Ru(0001) with one hcp-bound O atom per four top-layer Ru atoms (2×2 periodicity), N atom (bonded to 2 C and Ta; one of 5 alike) of intact adsorbed Ta(NMe2)5, coverage 0.99 per nm² by PBEsol ΔSCF on r2SCAN+rVV10 geometries (remark: not checked against measurements; the hole is probably overscreened in this small cell) => core-level N 1s binding-energy shift (relative to N bonded to 2 C and Ta in gaseous Ta(NMe2)5, a mean over 5 such atoms, after adding the adsorbate-free surface's work function) 0.22 eV
monoclinic Ga₂O₃, substitutional Ba on the Ga site (Ba_Ga), tetrahedral Ga site, charge -1 by PBEsol (remark: its small supercell probably lowers the symmetry) => on-site force constant of Ba (softest direction) 11.3 eV/Å², on-site force constant of Ba (intermediate direction) 15.6 eV/Å², on-site force constant of Ba (stiffest direction) 16.9 eV/Å²
AlSb (space group F-43m) doped with O to 1.1×10²¹ cm⁻³ (6.25% substitution of Sb), periodic array of neutral dopants, at the undoped r2SCAN+rVV10 lattice, site symmetry 3m, no spin-orbit coupling by TASK on r2SCAN geometries (remark: not checked against measurements) => magnetic moment per dopant 1 μB, magnetic moment on O 0.03 μB, magnetic moment on O's neighbors 0.21 μB
layered hexagonal (held flat) AlN with Ca on 2.08% of the cation sites and O on 2.08% of the anion sites, stress-free, one quasi-random Al47CaN47O cell by PBEsol (remark: not checked against measurements) => lattice constant a 3.311 Å, lattice constant c 4.168 Å
Sc–O bond cleavage in ScF₂(H₂O)-OSc(OH)₂(H₂O) (a cluster model of Sc₂O₃) by H₂O₂ in aqueous solution with the reagent's O–O bond left intact, 3 further explicit waters, etchant at 1 mol/L, a path on which the metal first binds the new group by r2SCAN-D4/SMD//B3LYP-D4 (remark: this method missed its lab check; the change with temperature is unreliable; the metal has fewer neighbors than in many solids, so may react far more easily than its film; the metal may hold too few waters; ωB97M-V's barriers on metals are below measured ones; forms with a further bridge, which can be much lower, were left out) => log10 of the Eyring rate per bond in s⁻¹ (80 °C, 1 mol/L of etchant) 7.1
clean MgO(100) surface, Cl atom (bonded to Mg of the surface) of the adsorbed product of the step TiCl4 → TiCl3* + Cl*, coverage 0.71 per nm² by r2SCAN ΔSCF on r2SCAN+rVV10 geometries (remark: its lab check passed, but had no case like this; the product may have lower forms) => core-level Cl 2p3/2 binding energy (from the vacuum level of the adsorbate-free surface, calibrated to one measured line) 200.86 eV
amorphous indium gallium zinc oxide with an atomic ratio of In:Ga:Zn = 3:1:2, O atom (bonded to 3 In and 1 Zn; to 2 In and 1 Zn without the defect; 2.72 Å from the defect) at an O vacancy holding two H (charge +2; as one H on metal and a hydroxyl; the missing O was bonded to 4 In; nearest metals In at 2.1 Å, In at 2.3 Å, In at 2.3 Å, In at 2.6 Å and Ga at 3.5 Å) by r2SCAN (remark: such values missed their lab check; a learned potential made the glass) => quadrupole coupling C_Q of ¹⁷O -2.19 MHz, field-gradient asymmetry η 0.68
reaction Pt(acac)2(g) + 3/2 SiH4(g) → Pt(s) + 3/2 SiH3OC(CH3)(CHC(CH3)(O))(g) + 1/2 CH3C(CH2)OH(g) + 1/4 C2H4(g) + 1/2 HCHO(g), acac: acetylacetonate by RPBE//rev-vdW-DF2 (remark: this method missed its lab check, putting depositions too far uphill) => electronic reaction energy -0.80 eV, reaction free energy with each gas at 1 bar (200 °C) -1.17 eV, reaction free energy with each gas at 1 bar (300 °C) -1.26 eV, reaction free energy with each gas at 1 bar (400 °C) -1.35 eV
a free-standing (001) film of 6 cation layers cut from polar orthorhombic (Pca21) Hf0.5Zr0.5O2, polar axis c, Hf and Zr in alternate planes, bare, faces named by its polarization as cut by r2SCAN+rVV10 (remark: not checked against measurements; the film left that phase as it relaxed, and what it became depends on the search) => vacuum level at the polarization's positive face minus that at its negative face 0.00 eV
wurtzite GaN [P63mc], Ca on Ga's site next to Mg on Ga's site, charge 0, spin 1, about C1 symmetry, nucleus: Ga with 4 N at 1.93 to 1.94 Å, 1.93 Å from the atom with the most spin by DD-PBE0 on HSE06 geometries (remark: the isotropic part lacks core polarization) => isotropic ⁶⁹Ga hyperfine coupling a -48.4 MHz, axial ⁶⁹Ga hyperfine coupling b (A∥ = a + 2b) 0.81 MHz
amorphous Si₂N₂O terminated with 1.7 NH₂, 3.4 OH and 3.4 NH per nm², surface N atom (bonded to 2 H, and to O of the adsorbate; donating an H bond to O; 0.7 Å above the adsorbate-free surface's top heavy atom) beside reacted O3 (split into O2 (on Si) and H2NO (with NH2 from the slab, with no bond to the surface)), coverage 0.85 per nm² by PBEsol ΔSCF on r2SCAN+rVV10 geometries (remark: its lab check passed, but had no case like this; one small patch, and a learned potential made the glass; the surface is metastable, as it has a lower form; other products may be lower; less sure, as electrons probably drifted into a level that the hole pulls down) => core-level N 1s binding energy (from the vacuum level of the adsorbate-free surface, calibrated to one measured line) 406.45 eV, core-level N 1s binding-energy shift (relative to the substrate's own line) 4.16 eV
Rh(Me-amd)(CO)₂* → Rh(CH₃NC(CH₃)NCH₂)(CO)₂* + H* over Rh(111) at 23.5 preadsorbed B per nm², 1.57 nm² cell, Me-amd: N,N'-dimethylacetamidinate by harmonic transition-state theory on rev-vdW-DF2 (remark: this method missed its lab check on clean surfaces' barriers; the surface itself rearranges; an adsorbed state may be short-lived; the layer has a lower arrangement that the search missed; the search may have missed a lower arrangement of the layer) => log10 of the forward rate constant in s⁻¹ (200 °C) 9.5, log10 of the forward rate constant in s⁻¹ (300 °C) 10.1, log10 of the forward rate constant in s⁻¹ (400 °C) 10.5
the reactant complex of the gas-phase ligand exchange AlH2Cl + BH3 → AlH3 + BH2Cl, singlet by ωB97M-V//ωB97X-D3(BJ) (remark: not checked against measurements) => enthalpy at 298 K relative to the separated reactants -156.4 kJ/mol
4H-SiC, B–As complex (B_C–As_Si), in its lowest form at each charge by r2SCAN (remark: not checked against measurements) => relaxation volume (charge +1, Fermi level at the valence band top) 6.7 Å³, relaxation volume (charge +1, Fermi level at the conduction band bottom) 7.1 Å³, slope of the formation energy with tensile biaxial strain in the (001) plane (charge +1, Fermi level at the valence band top) -176 meV/%, slope of the formation energy with tensile strain under uniaxial stress along [100] (charge +1, Fermi level at the valence band top, minimum over orientations) -118 meV/%, slope of the formation energy with tensile strain under uniaxial stress along [100] (charge +1, Fermi level at the valence band top, maximum over orientations) -31 meV/%
c-BAs, Si–Si complex (Si_B–Si_B), in its lowest form at each charge by r2SCAN (remark: the pair may not be bound; not checked against measurements) => relaxation volume (charge +1, Fermi level at the valence band top) 27.3 Å³, relaxation volume (charge +1, Fermi level at the conduction band bottom) 26.1 Å³, slope of the formation energy with tensile biaxial strain in the (001) plane (charge +1, Fermi level at the valence band top, minimum over orientations) -385 meV/%, slope of the formation energy with tensile biaxial strain in the (001) plane (charge +1, Fermi level at the valence band top, maximum over orientations) -336 meV/%, slope of the formation energy with tensile strain under uniaxial stress along [110] (charge +1, Fermi level at the valence band top, minimum over orientations) -196 meV/%, slope of the formation energy with tensile strain under uniaxial stress along [110] (charge +1, Fermi level at the valence band top, maximum over orientations) -134 meV/%
VN [P-6m2, hexagonal], vacancy-mediated migration of Mn, on N's site, paired with a vacancy of N by optB86b-vdW on r2SCAN geometries (remark: the same calculation in r2SCAN missed its lab check; a lower path may be missing) => activation energy of diffusion at a fixed vacancy concentration 2.75 eV
chlorinated monoclinic HfO₂(-111) with 2.3 terminal Cl per nm² and 6.9 bridging Cl per nm², one impact of a neutral 15 eV Ar atom, incident along the normal, aimed at a point 0.1 Å from the highest Hf atom, on a line that passes 0.10 Å from Hf at the top and 1.27 Å from O 1.5 Å below the top, slab at 0 K by RPBE molecular dynamics (remark: not checked against measurements; one trajectory, not a mean) => kinetic energy of the reflected Ar 5.30 eV, share of its energy that the reflected Ar keeps 35.3 %
a rearranged form of bare β-Si3N4(0001), after replacing 4.0 N per nm² by 3 Br each, 1.50 nm² cell by r2SCAN+rVV10 (remark: a rebuilt layer, which a real surface needn't reach) => mean Bader charge before the modification (surface Si bonded to 1 Br of the added atoms) 3.14 e, mean Bader charge after the modification (surface Si bonded to 1 Br of the added atoms) 3.10 e, mean length of the intact back bonds to N before the modification (surface Si bonded to 1 Br of the added atoms) 1.766 Å, mean length of the intact back bonds to N after the modification (surface Si bonded to 1 Br of the added atoms) 1.720 Å
polar orthorhombic (Pca21) HfO2 with Pr on 6.25% of the cation sites and compensating vacancies on 1.56% of the O sites, stress-free, one quasi-random Hf30Pr2O63 cell, uniform polarization reversal through the tetragonal structure by HSE06 on r2SCAN+rVV10 geometries (remark: not checked against measurements; the tetragonal structure is distorted) => switching barrier 53.7 meV per formula unit
the transition state of the gas-phase ligand exchange ReF6 + SiCl4 → ReClF5 + SiCl3F, doublet path by ωB97X-D3(BJ) => Si-F distance (forming bond) 1.78 Å, Si-F Mayer bond order (forming bond) 0.67
(101)-oriented α-cristobalite SiO₂ with a single-silanol surface concentration of 4.9 × 10¹⁴ cm⁻², surface O atom (bonded to H and Si, and to Al of the adsorbate; donating an H bond to O; 0.1 Å below the adsorbate-free surface's top heavy atom) beside the adsorbed product of the step O-AlMe2* + N2H4 → O-AlMe(NHNH2)* + CH4 (earlier: AlMe3 monomer binds at O-H and loses Me as CH4), coverage 0.61 per nm² by PBEsol ΔSCF on r2SCAN+rVV10 geometries (remark: its lab check passed, but had no case like this; the product may have lower forms) => core-level O 1s binding energy (from the vacuum level of the adsorbate-free surface, calibrated to one measured line) 539.31 eV, core-level O 1s binding-energy shift (relative to the substrate's own line) 1.37 eV
TiSi₂ [Cmcm, orthorhombic], Iᵢ migration, at rest I takes a site of Si and pushes that atom out, in the fastest direction, along [001], under 1 bar each of HI and H2, as if the solution stayed dilute and no compound formed by PBEsol + harmonic transition-state theory on rescaled r2SCAN geometries and vibrations (remark: not checked against measurements; the lowest interstitial has a host atom off its site, which may take a high barrier to reach; the small cell strains the interstitial, raising its energy; the small cell strains the saddle, raising its energy; a lower path may have been missed; reaching this path from the most stable site may cost more) => log10 of the permeability in atoms/(m s) (100 °C) -129.1, log10 of the permeability in atoms/(m s) (400 °C) -64.3, log10 of the permeability in atoms/(m s) (800 °C) -34.1
Cu(110) (clean surface), ordered monolayer of the thiol C6H6S (R-SH → RS* + ½ H2, R = phenyl), 3.19 molecules per nm², 2 per cell by rev-vdW-DF2 (remark: not checked against measurements; without the metal adatoms that real thiolates bind; a thicker slab binds a little more weakly; a ring has leant over, and binds through its carbons) => reaction energy per molecule (from the uncoated surface and the gas, negative if favourable) -1.92 eV, reaction energy per area (from the uncoated surface and the gas, negative if favourable) -6.1 eV/nm²
O interstitial in 2:1:3 (In:Ga:Zn) amorphous In-Ga-Zn oxide, mean over sites by HSE06 (remark: a learned potential made the glass; not checked against measurements; it may sooner change its charge at some sites; a lower hop is often missed; the sites that gave a value needn't be typical) => lowest single-hop barrier (charge -2, the spare oxide ion moves on) 0.98 eV
the aqueous reaction HF + Si(OH)3(Si(GeH3)(SiH3)2) → SiF(OH)3 + SiH(GeH3)(SiH3)2, undissociated molecules at 1 mol/L in pure water, no explicit solvent by ωB97M-V/SMD//B3LYP-D4 (remark: checked against only a few measurements; the continuum hydrates HF too weakly) => Gibbs energy of reaction at 25 °C -149.5 kJ/mol, electronic energy of reaction -132.8 kJ/mol
sandwich of non-crystalline SiO₂ between tungsten (110) slabs enriched in oxygen by 1.8 atoms per nm², W atom (bonded to 1 O at 2.16 Å, 1 Si at 2.61 Å and 8 W at 2.65 to 3.25 Å; 2.0 Å from the defect's centre; in the electrode's outer plane) at an O vacancy (1.7 Å into the amorphous SiO2 from the electrode's outer plane) in a stack by r2SCAN ΔSCF (remark: atoms' shifts narrowly missed their lab check; one small model of the interface; the stack has a lower, rebuilt form) => core-level W 4f binding-energy shift (relative to the same atom without the defect) -0.29 eV
subsurface N_i at the Si-terminated MnP-type RhSi(011) surface, axes b < a < c, the most weakly bound atom of an adsorbed layer of 5.1 N atoms/nm² (4 per cell), with the others left on the surface, most stable site 2.15 to 4.3 Å deep by rev-vdW-DF2 (remark: this method missed its lab check on pure metals; reference state: metastable, as a structure with another adatom moved lies lower) => energy relative to N on the surface 0.87 eV
aqueous [WO2(C3H2O4)2]²⁻, octahedral, singlet, ligand bound by 4 carboxyl O; ligand, in any protonation state: malonate by ωB97M-V/SMD//B3LYP-D4 with 12 explicit outer waters => total intrinsic atomic orbital charge on the outer waters -0.51 e
Cl stripping from SiCl₂N(C(CH₃)(NCH(CH₃)₂))(CH(CH₃)₂)* to SiClN(C(CH₃)(NCH(CH₃)₂))(CH(CH₃)₂)* + Cl* on NiSi(010) with Ni/Si termination (axes b < a < c) by RPBE//rev-vdW-DF2 (remark: not checked against measurements; may include a sideways shift of the top layer, which this method favours) => reaction energy (each species adsorbed separately) -0.68 eV
bare InAs(110), etch step (*As)(*AsH)(*F)InF2 → the surface without it + InF3(g) (InF3 leaving; once the site has reacted with 3 HF), 1.57 nm² cell by ωB97M-V//r2SCAN+rVV10 (remark: not checked against measurements) => reaction energy (to the separated products) 2.45 eV, desorption energy of the gaseous product 2.25 eV
Au [Fm-3m, cubic], Bᵢ migration by PBEsol on rescaled r2SCAN geometries (remark: the same calculation in r2SCAN missed its lab check on diffusivities) => migration barrier for diffusion in three dimensions (without zero-point energy) 0.74 eV, migration barrier for diffusion in three dimensions (with zero-point energy from r2SCAN) 0.72 eV
amorphous In-Ga oxide (In:Ga = 1:5), O atom (neighbours Ga at 1.84 Å (which has 4 O), Ga at 1.85 Å (4 O), In at 2.19 Å (6 O)), defect-free, quenched sample 8 by HSE06 ΔSCF on r2SCAN geometries (remark: not checked against measurements; a learned potential made the glass) => core-level O 1s binding-energy shift (relative to its element's mean in the defect-free film) -0.03 eV